Calculated properties

According to PBEsol on HSE06 geometries, a complex of substitutional C on the O site and substitutional Y on the Zr site in ZrHfO4 in Pc, no. 7 (polar orthorhombic phase, Hf and Zr in alternate (001) planes, charge +2, spin 1/2, on the O site with 2 Hf and 2 Zr at a mean 2.19 Å, about C1 symmetry, nucleus: O with 1 C at 1.38 Å, 2 Zr at 2.16 to 2.50 Å and 1 Hf at 2.30 Å, 1.38 Å from the atom with the most spin) has a ¹⁷O A_iso of -3.67 MHz, a ¹⁷O anisotropic hfi parameter (A∥ − a)/2 of -15.1 MHz, a ¹⁷O nuclear quadrupole coupling e²Qq/h of -6.06 MHz and a Voronoi spin population of the atom of 0.095 electrons.
According to DFT (r2SCAN), wurtzite ZnS alloyed with Ca at 8.33% of the cation sites (no applied stress, one SQS realization with cell contents Zn44Ca4S48) (remark: not checked against measurements) has a piezoelectrically stiffened longitudinal sound velocity along the c axis of 5.47 km/s.
According to DFT-PBEsol, scandium diffusion along the CSL heterointerface of Rh(111) and Al-terminated α-phase Al2O3(0001) (3:1 surface unit cells, twist angle 30°, in-plane strain in Al2O3 of -2.2% and -2.2%) (remark: the same calculation in r2SCAN missed its lab check; an idealized interface; the cell's two interfaces act on each other across the thin layer) has an Em of the substitutional Sc–Rh vacancy pair along [-101] of 2.04 eV and an Em of the substitutional Sc–Rh vacancy pair along [1-21] of 2.04 eV.
According to DFT (r2SCAN), SiC in F-43m (in hydrostatic tension) has a stored elastic energy at 0.8% mean normal strain of 4.1 meV/atom, a stored elastic energy at 2% mean normal strain of 24.7 meV/atom, a stored elastic energy at 4% mean normal strain of 93.7 meV/atom, a stored elastic energy at 6% mean normal strain of 199.3 meV/atom, a stored elastic energy at 8% mean normal strain of 335.2 meV/atom and a stored elastic energy at 10% mean normal strain of 495.3 meV/atom.
At the DD-PBE0 level, the (110) twin boundary in monoclinic HfO2 with Ti substituted on a Hf site (charge state q = 0, one solute per 1.15 nm² of boundary) (remark: not checked against measurements) shows a solute segregation energy to the energetically preferred site from a substitutional site in bulk HfO2 (negative if bound) of -0.38 eV.
According to r²SCAN+rVV10, initially clean beta-Si3N4(10-10) after adsorption of 4.5 × 10¹⁴ HBr molecules/cm² (surface unit cell of 1.32 nm²) (remark: a rebuilt layer, which a real surface needn't reach) has an avg. Bader partial charge prior to modification, surface N binding 1 added H of -2.28 e, a mean Bader charge of surface N bonded to 1 added H, after modification of -2.01 e, a dbb(N–Si), mean over intact back bonds, before modification, surface N bonded to 1 added H of 1.614 angstrom and a dbb(N–Si), mean over intact back bonds, after modification, surface N bonded to 1 added H of 1.706 angstrom.
At the r²SCAN with HSE06 band edges level, substitutional Nb on the Al site in AlGa7As8 in F-43m, no. 216 (ordered alloy) shows a ZPL (e⁻ capture at q = +1) of 1.13 eV, a reorganisation energy λ for electron capture by a centre of charge +1 of 0.10 eV and a spectral width of the emission at T = 300 K (e⁻ capture, initial q = +1) of 0.17 eV.
According to HISS, an O vacancy with added 2 H near the interface of orthorhombic Hf0.5Zr0.5O2(100) on amorphous SiO2 (0.6 Å into the amorphous SiO2 from interface 1) (remark: one site in one model; the same calculation in HSE06 missed its lab check) has an ε(+2/0) above the valence band of orthorhombic-phase Hf0.5Zr0.5O2 of 4.63 eV.
According to PBEsol on r²SCAN geometries, Os diffusion via vacancies in AlTi2N in P63/mmc, no. 194 (on the Al sublattice, in a pair with one Al vacancy) (remark: not checked against measurements) has a vacancy–solute binding energy, positive for attraction of 0.04 eV.
According to DD-PBE0 on HSE06 geometries, substitutional Co on the Ti site in rutile (TiO2) (charge +1, spin 1, about C1 symmetry, nucleus: O with 3 Ti at 1.87 to 2.01 Å, 2.79 Å from the atom with the most spin) (remark: this charge is never the stable one) has a ¹⁷O A_iso of -1.56 MHz, a ¹⁷O anisotropic hfi parameter (A∥ − a)/2 of -1.68 MHz, a ¹⁷O nuclear quadrupole coupling e²Qq/h of -1.68 MHz and a Voronoi spin population of the atom of 0.018 electrons.
At the DFT (r2SCAN) level, an O atom (bonded to 2 In and 1 Ga; 2.54 Å from the defect) at an O vacancy (charge +2; the missing O was bonded to 1 In and 2 Ga; nearest metals In at 2.4 Å, Ga at 2.5 Å, Ga at 2.6 Å, Ga at 2.8 Å and Ga at 3.2 Å) in amorphous In-Ga oxide (In:Ga = 1:2) (remark: such values missed their lab check; a learned potential made the glass; includes a lasting rearrangement of the glass) shows a ¹⁷O quadrupole coupling constant (C_Q) of 4.22 MHz and an EFG tensor asymmetry of 0.53.
At the hybrid DFT (HSE06) level, a complex of substitutional Cl on the O site and substitutional Ga on the Al site in alpha-Al2O3 in R-3c, no. 167 (lowest formation energy configuration for each q) (remark: not checked against measurements) shows a formation energy relative to the unstrained crystal at -1.5% hydrostatic volume strain, charge -1, Fermi energy at the valence band edge of 602 meV, a formation energy relative to the unstrained crystal at +1.5% hydrostatic volume strain, charge -1, Fermi energy at the valence band edge of -596 meV, a formation enthalpy change of the defect in charge state -1 with -2% equibiaxial strain in the (001) plane, Fermi energy at the valence-band edge of 1417 meV, a formation enthalpy change of the defect in charge state -1 with +2% equibiaxial strain in the (001) plane, Fermi energy at the valence-band edge of -1590 meV, a formation energy at -1% strain under [100] uniaxial stress relative to the unstrained crystal, charge state -1, energetically most favourable orientation, Fermi level at the valence band maximum of 205 meV and a formation energy at +1% strain under [100] uniaxial stress relative to the unstrained crystal, charge state -1, energetically most favourable orientation, Fermi level at the valence band maximum of -318 meV.
At the hybrid DFT (HSE06) level, Mn on Ga's site next to a vacancy of Ga in wurtzite GaN in P63mc (charge -2, spin 3/2, about Cs symmetry, nucleus: Ga with 4 N at 1.94 to 1.96 Å, 3.21 Å from the atom with the most spin, mean of 2 alike) (remark: may be spin-contaminated) shows a nuclear quadrupole coupling constant (NQCC) of gallium-69 of 4.58 MHz, an asymmetry parameter of the electric-field-gradient (EFG) tensor of 0.53, a Voronoi spin population of the atom of 0.003 electrons, a s-orbital spin population in the atom's PAW sphere of 0.001 electrons and a net p-electron spin within the atom's projector augmented-wave sphere of 0.001 electrons.
At the rev-vdW-DF2 level, the surface reaction Mo(PF3)2(ads) → Mo(PF3)(ads) + PF3(ads) on Mo/N-terminated β-Mo2N(001) (remark: this method puts whole depositions too far uphill) shows a reaction energy E_rxn, non-interacting separate adsorbates of 0.40 eV.
According to r²SCAN-D4//ωB97X-D3(BJ), the product complex of the gas-phase ligand exchange Sn(N(CH3)2)4 + Al(CH3)3 → Sn(N(CH3)2)3(CH3) + Al(N(CH3)2)(CH3)2 (S = 0) (remark: not checked against measurements) has an enthalpy relative to the separated reactants at 298 K of -209.7 kJ mol⁻¹.
At the HSE06 on r²SCAN geometries level, an O atom (bonded to 3 Ga and 1 Zn; 3.19 Å from the defect) at interstitial H (charge -1; as H on metal; nearest metals Ga at 1.6 Å, Ga at 2.3 Å, Ga at 2.6 Å, Ga at 3.0 Å and Ga at 3.2 Å) in amorphous Ga-Zn oxide (Ga:Zn = 5:1) (remark: such values missed their lab check; a learned potential made the glass; usually not the lowest form at this charge) shows a ¹⁷O quadrupole coupling constant (C_Q) of -1.90 MHz.
According to transition-state theory with Eckart tunneling on PBE0-D3(BJ)//ωB97X-D3(BJ), the abstraction reaction IrH(CO)4 + O → Ir(CO)4 + OH in the gas phase (remark: not checked against measurements; overstated, as the saddle lies below the reactants; strong spin-orbit coupling is left out) has a log₁₀[k∞(100 °C)/(cm³ molec⁻¹ s⁻¹)] of -10.4, a log₁₀[k∞(200 °C)/(cm³ molec⁻¹ s⁻¹)] of -10.6, a log₁₀[k∞(300 °C)/(cm³ molec⁻¹ s⁻¹)] of -10.8 and a log₁₀[k∞(400 °C)/(cm³ molec⁻¹ s⁻¹)] of -10.9.
According to DFT (r2SCAN), a Ga atom (neighbours O at 1.80, 1.83 and 1.91 Å; H at 1.68 Å; nearest metal Ga at 2.71 Å; 1.68 Å from the defect) at an O vacancy holding one H (charge +1; as H on metal; the missing O was bonded to 3 Ga; nearest metals Ga at 1.6 Å, Ga at 2.2 Å, Ga at 2.7 Å, Zn at 3.2 Å and Ga at 3.5 Å) in amorphous Ga-Zn oxide (Ga:Zn = 2:1) (remark: not checked against measurements; a learned potential made the glass; without the cell's charged background, about 0.2 eV higher per unit of positive charge; with the core hole its sign may differ) has an initial-state gallium 1s core-electron binding energy minus its mean value in the film without defects of 0.54 eV and an initial-state contribution to the Ga 1s binding energy shift, referenced to the same atom with no defect present of 0.12 eV.
According to HSE06 on r²SCAN geometries, an O atom (bonded to 3 In; 3.87 Å from the defect) at interstitial H (charge -1; as H on metal; nearest metals In at 1.8 Å, In at 2.2 Å, In at 2.8 Å, In at 3.0 Å and In at 3.3 Å) in a-InZnO (In:Zn = 5:1) (remark: such values missed their lab check; a learned potential made the glass; the structure isn't a minimum in HSE06; usually not the lowest form at this charge) has a ¹⁷O quadrupole coupling constant (C_Q) of 5.85 MHz.
According to r²SCAN+rVV10, a C atom (in C8H20N2OTa; bonded to 2 H, N and C; one of 2 alike) of the adsorbed product of the step O-Ta(NtBu)(NEt2)2* + H2O → O-Ta(NtBu)(NEt2)(OH)* + HNEt2 (earlier: Ta(NtBu)(NEt2)3 binds at O-H and loses NEt2 as HNEt2) on hydroxylated hexagonal La2O3(0001), with 10.0 OH per nm² (coverage 0.83 per nm²) (remark: one of several forms of this termination; the surface is metastable, as it has a lower form; the product may have lower forms) has a min. C-H bond distance of 1.09 angstrom, a longest C-H bond distance of 1.10 angstrom, a length of the C–N bond of 1.46 angstrom, a d_C-C of 1.53 angstrom and a height relative to the topmost heavy atom of the surface before adsorption of 3.6 angstrom.
According to HISS, Se on O's site in bixbyite In2O3 in Ia-3 (net spin 1 μB at charge +5 and 0 μB at charge +4) (remark: it has rearranged away from the named sites; one charge is never the lowest (negative U); an unsure charge correction) has an offset ΔQ of the potential energy curve minima for charge states +5 and +4 of 4.44 amu^½ Å and a maximum displacement of any atom between the q = +5 and q = +4 geometries of 0.30 angstrom.
According to PW6B95-D3(BJ)//ωB97X-D3(BJ), the gas-phase reaction SiH3N(CH3)2 + HBr → SiH2BrN(CH3)2 + H2 (remark: the same calculation in ωB97M-V missed its lab check on activation energies) has a Δ‡H at 298 K (singlet PES, referenced to separated reactants) of 92.9 kJ mol⁻¹.
According to PBEsol at r²SCAN's lattice, a complex of substitutional Ge on the Al site and H at an interstitial site in w-AlN (defect charge 0, Cs point symmetry) has a H–Ge bond length at the defect of 1.723 angstrom.
According to r²SCAN with a full core hole, an O atom (of a hydroxyl; neighbours Zn at 1.99 Å (which has 4 O), In at 2.16 Å (6 O), Ga at 2.30 Å (5 O); H at 0.973 Å; 0.97 Å from the defect) at interstitial H (charge +1; as a hydroxyl; nearest metals Zn at 2.5 Å, In at 2.7 Å, Ga at 2.8 Å, Ga at 3.0 Å and In at 3.1 Å) in amorphous oxide with a metal composition of In:Ga:Zn = 3:1:2 (spectrum broadened by 1 eV, photon energies calibrated using the experimental ZnO peak) (remark: such values missed their lab check; a learned potential made the glass; the structure isn't a minimum in HSE06) has an O K-edge absorption onset at a cross section of 0.25 Mb of 533.88 eV, a center of gravity of the O K-edge absorption from 528 to 548 eV of 539.20 eV and a position of the only O K-edge absorption peak of 536.7 eV.